{"formula": "fluorinated (10-10) facet of wurtzite-phase ZnO carrying 11.9 F per square nanometre", "case": "reaction Zn(NMe2)* + F* + Ga(NMe2)3(g) → Zn(NMe2)2* + GaF(NMe2)2(g) at a top Zn atom (originally bonded to 4 F and 1 O), periodic surface cell, 1.34 nm² in area", "xc": "rev-vdW-DF2//r2SCAN+rVV10", "remark": "not checked against measurements; the last uptake includes an O atom's return to its site; the surface is metastable, as it has a lower form", "reaction energy of the ligand's uptake [eV]": -0.50}
{"formula": "bare Rh(111)", "case": "F atom (bonded to 3 Rh of the surface; one of 2 alike) of reacted NF3 (split into N (on Rh) and 3 × F (on Rh)), coverage 1.01 per nm²", "xc": "RPBE ΔSCF on r2SCAN+rVV10 geometries", "remark": "not checked against measurements; other products may be lower", "F 1s CLS vs. N-bonded F in gas-phase NF3 (WF of the adsorbate-free surface added) [eV]": -6.95}
{"formula": "(101) surface of α-cristobalite SiO2 with a single-silanol density of 4.9 nm⁻²", "case": "N atom (in C9H22N3, which has no bond to the surface; bonded to 3 C) of reacted N,N'-diisopropyl-N'',N''-dimethylguanidine (turned into C9H22N3 (with H from the slab, with no bond to the surface)), adsorbate coverage of 0.61 per nm²", "xc": "PBEsol ΔSCF on r2SCAN+rVV10 geometries", "remark": "its lab check passed, but had no case like this; other products may be lower", "N 1s core-electron binding energy (CEBE) from the adsorbate-free substrate's vacuum level on a scale anchored to one measured line [eV]": 406.10}
{"formula": "2H-WS2", "sg": "P63/mmc", "case": "C on S's site next to interstitial H, 2H polytype, at the measured lattice, charge -1, C3v symmetry, local vibrational mode: the highest of 4, mainly a stretch of C-H", "xc": "RPBE", "harmonic wavenumber [cm⁻¹]": 3086}